Computed values

## low-density amorphous InGaZnO4 (5.53 g/cm³), In atom (neighbours O at 2.06, 2.08, 2.10, 2.21 and 2.40 Å; nearest metal Ga at 3.00 Å; 4.39 Å from the defect) at an O vacancy holding one H (charge 0; as H on metal; the missing O was bonded to 2 In and 1 Ga; nearest metals In at 1.9 Å, Ga at 2.0 Å, In at 2.2 Å, Zn at 3.9 Å and Zn at 3.9 Å)
LAK on r²SCAN geometries results
remark: a learned potential made the glass; this form is never the stable one in HSE06
net s spin on the atom (in its PAW sphere): 0.003 electrons
net p spin on the atom (in its PAW sphere): -0.001 electrons
net d spin on the atom (in its PAW sphere): 0.001 electrons